Simulation summary

## m-Hf0.5Zr0.5O2 (111) slab in vacuum (P21/c, 5 cation layers), layered Hf/Zr ordering, 6 adsorbed H2O per face, 49 Å² surface cell
r2SCAN+rVV10 results
remark: not checked against measurements
surface stress along the 7.29 Å cell edge (tensile positive): -0.14 N/m
surface stress σ_s perpendicular to the 7.29 Å cell vector (negative if compressive): -1.46 N/m
magnitude of the shear component of the surface stress along the 7.29 Å axis: 1.05 N/m